Calculated properties

Crystal; Space group; System; Method; Remark; Result
Ga7AlAs8; R3, #146; Si on the Ga site (Si_Ga) (site 3 of 3), 1 in every 14 substituted; TASK; -; "net spin magnetisation per cell 0.926 μ_B; largest local magnetic moment (spin contribution) 0.091 μ_B"
laitakarite (Bi4Se3); -; C on the Se site (C_Se) (3-fold site), 1 in every 12 substituted; HSE06+D3(BJ); doubtful; "net spin magnetisation per cell 0.249 μ_B; largest local magnetic moment (spin contribution) 0.019 μ_B"
cubic gadolinium sesquioxide; -; K on the Gd site (K_Gd) (site 1 of 2), 1 in every 16 substituted; DFT-r2SCAN; -; "net spin magnetisation per cell 103 μ_B; largest local magnetic moment (spin contribution) 6.891 μ_B"
Ba3SrTa2O9; P-3m1, #164; Rb on the Ba site (Rb_Ba) (12-fold site), doped with 11.1% rubidium; DFT-r2SCAN; -; "net spin magnetisation per cell 1 μ_B; largest local magnetic moment (spin contribution) 0.118 μ_B"
ruthenium triiodide (RuI3); P6_3/mcm, #193; Fe on the Ru site (Fe_Ru), 1 in every 6 substituted; DFT-HSE06; -; "net spin magnetisation per cell 6 μ_B; largest local magnetic moment (spin contribution) 3.836 μ_B"
Fe2TiO5; C2/c; V substituting for Ti, 1 in 4; DFT-PBEsol; -; "net spin magnetisation per cell 1 μ_B; largest local magnetic moment (spin contribution) 3.389 μ_B"
Cs2Li3At5; C2/m, #12; Mn on the Li site (Mn_Li) (6-fold site), 1 in every 9 substituted; DFT-r2SCAN; -; "net spin magnetisation per cell 6 μ_B; largest local magnetic moment (spin contribution) 5.388 μ_B"
Ge3SiC4; P-6m2; neutral Ge interstitial, 32-atom cell; PBEsol+D3; -; "net spin magnetisation per cell 0.000 μ_B; largest local magnetic moment (spin contribution) 0.000 μ_B"
copper aluminium ditelluride (CuAlTe2); I-42d, #122; Ni on the Cu site (Ni_Cu), 1 in every 8 substituted; WC; -; "net spin magnetisation per cell 1 μ_B; largest local magnetic moment (spin contribution) 0.669 μ_B"
fergusonite lutetium orthoniobate; -; Na on the Nb site (Na_Nb), 1 in every 4 substituted; rev-vdW-DF2; -; "net spin magnetisation per cell 4 μ_B; largest local magnetic moment (spin contribution) 0.627 μ_B"
Hf2FePtSb2; I-42d, #122; neutral Pt antisite on the Sb site (Pt_Sb), supercell size: 24 atoms; r2SCAN+rVV10; -; "net spin magnetisation per cell 3 μ_B; largest local magnetic moment (spin contribution) 1.938 μ_B"
MgFe2P2O8; P1, #1; neutral Mg self-interstitial (Mg_i), supercell size: 26 atoms; WC; -; "net spin magnetisation per cell 14 μ_B; largest local magnetic moment (spin contribution) 3.365 μ_B"
Cs2Ni3S4; P6_3/mmc, #194; Br on the S site (Br_S) (site 1 of 2), 1 in every 16 substituted; DFT (LDA); doubtful: the moment doesn't fit the electron count, so bands are partly filled on this k-mesh; "net spin magnetisation per cell 0.875 μ_B; largest local magnetic moment (spin contribution) 0.183 μ_B"
aluminum(III) oxide (Al2O3); Pm, #6; Cl on the O site (Cl_O) (site 8 of 9), 1 in every 18 substituted; DFT (LDA); -; "net spin magnetisation per cell 0.927 μ_B; largest local magnetic moment (spin contribution) 0.089 μ_B"
beta-PbO2; P42/mnm; Lu substituting for Pb, 25% Lu; DFT-r2SCAN; -; "net spin magnetisation per cell 1 μ_B; largest local magnetic moment (spin contribution) 0.199 μ_B"
NbCo2; Fd-3m, #227; In on the Nb site (In_Nb), 1 in every 8 substituted; DFT-PBEsol; doubtful; net spin magnetisation per cell 3.368 μ_B
B-diniobium pentoxide; C2/c, #15; Ca on the Nb site (Ca_Nb), 1 in every 8 substituted; DFT-PBEsol; -; "net spin magnetisation per cell 3 μ_B; largest local magnetic moment (spin contribution) 0.736 μ_B"
Pt3Ni5; R3m, #160; Ag on the Ni site (Ag_Ni) (site 3 of 5), doped with 5% silver; DFT-PBEsol; doubtful: differences from other cells or methods may come from unequal k-meshes, smearings or other settings; net spin magnetisation per cell 15.96 μ_B
ZnIn2GeO6; R3, #146; Cd on the In site (Cd_In) (site 1 of 2), 1 in every 8 substituted; TM; -; "net spin magnetisation per cell 1 μ_B; largest local magnetic moment (spin contribution) 0.099 μ_B"
In7Te10; R32; Ti substituting for In (site 1 of 3), 1 in 14; DFT-PBEsol; -; "net spin magnetisation per cell 1 μ_B; largest local magnetic moment (spin contribution) 0.799 μ_B"
K2Li3I5; C2/m; neutral Li vacancy (6-fold site), 30-atom cell; DFT-r2SCAN; doubtful: the moment doesn't fit the electron count, so bands are partly filled on this k-mesh; "net spin magnetisation per cell 0.754 μ_B; largest local magnetic moment (spin contribution) 0.082 μ_B"
In2Ga2AsSb3; P3m1, #156; Se on the As site (Se_As), 1 in every 4 substituted; DFT-HSE06; doubtful; "net spin magnetisation per cell 0.500 μ_B; largest local magnetic moment (spin contribution) 0.038 μ_B"
CrMn2SbO6; P2_1/c, #14; neutral Sb vacancy (V_Sb), supercell size: 40 atoms; DFT-r2SCAN; not the ground state; "net spin magnetisation per cell 47 μ_B; largest local magnetic moment (spin contribution) 4.234 μ_B"
Sr3CoC3N3; P6_3/m, #176; Fe on the Co site (Fe_Co), 1 in every 4 substituted; DFT-PBEsol; -; "net spin magnetisation per cell 0.954 μ_B; largest local magnetic moment (spin contribution) 0.111 μ_B"